{"formula": "Zr2NbCo6Sn3", "sg": "Immm", "xc": "r²SCAN+rVV10", "net magnetic moment [μB per atom]": 0.6}
{"formula": "Al2Ti4O11", "sg": "P-1, #2", "xc": "r²SCAN+D3(BJ)", "volume [Å³ per atom]": 13}
{"formula": "Sr2SnSe3", "sg": "P-3m1, #164", "xc": "MS0", "volume [Å³ per atom]": 30}
{"formula": "BeHg2ZnTe4", "sg": "R3m, #160", "xc": "HSE06", "volume [Å³ per atom]": 30}
{"formula": "chalcopyrite BeGeN2", "case": "+1.6% biaxial strain in the (100) plane", "xc": "PET-MAD-S 1.6 (machine-learned potential)", "energy relative to the unstrained cell [meV/atom]": 5.192, "mean in-plane stress, positive in tension [GPa]": 5.479}
{"formula": "SrAl2Si2O8", "sg": "P-3, #147", "case": "on the lattice of BaAl2Si2O8", "xc": "HSE06", "theoretical smallest direct gap [eV]": 6.540}
{"formula": "Ag2GaBO4", "sg": "I-4", "case": "+1.5% biaxial strain in the (001) plane", "xc": "PBEsol+D3", "lowest optical phonon at the zone centre (negative if imaginary) [cm⁻¹]": 49.40}
{"formula": "LiAgIn2SeS3", "sg": "P1, #1", "xc": "PBEsol", "remark": "doubtful", "static dielectric constant": 10}
{"formula": "infinite-layer SrCuO2", "sg": "P4/mmm", "case": "+4.5% shear strain between [110] and [001]", "xc": "AM05", "density of states within about 0.2 eV of the Fermi level [states/eV per atom]": 0.179, "mean Fermi velocity [10⁵ m/s]": 6.723, "energy relative to the unstrained cell [meV/atom]": 4.330, "shear stress [GPa]": 2.353}
{"formula": "Hg2SnSiAs4", "sg": "I-4", "case": "+2% biaxial strain in the (001) plane, other dimensions held", "xc": "r²SCAN", "remark": "without LO-TO splitting", "highest zone-center phonon frequency [cm⁻¹]": 343}
{"formula": "Sc2InN", "sg": "R-3m, #166", "xc": "HISS", "density of states within about 0.2 eV of the Fermi level [states/eV per atom]": 0.389, "mean Fermi velocity [10⁵ m/s]": 5.995}
{"formula": "Eu2FeH6", "sg": "Fm-3m, #225", "case": "-1% biaxial strain in the (001) plane", "xc": "PBEsol", "largest spin moment on one atom [μB]": 6.550, "energy relative to the unstrained cell [meV/atom]": 1.076, "mean in-plane stress, positive in tension [GPa]": -1.458}
{"formula": "Be2Zn3SSe4", "sg": "R3m, #160", "case": "at 6 GPa", "xc": "r²SCAN0", "theoretical band gap [eV]": 4.0}
{"formula": "Ta5Sn", "sg": "Cmmm", "xc": "LDA", "density of states within about 0.2 eV of the Fermi level [states/eV per atom]": 0.755}
{"formula": "FeBiTe", "sg": "P21/c, #14", "xc": "PBE0", "remark": "doubtful: the cells may differ in a second way, such as a distortion that only some of them made, so their differences needn't come from the stated change", "theoretical smallest direct gap [eV]": 1.596}
{"formula": "Hf3C2F", "sg": "P-3m1", "case": "on the lattice of Hf3C2N", "xc": "PBEsol", "remark": "without LO-TO splitting", "highest zone-center phonon frequency [cm⁻¹]": 684}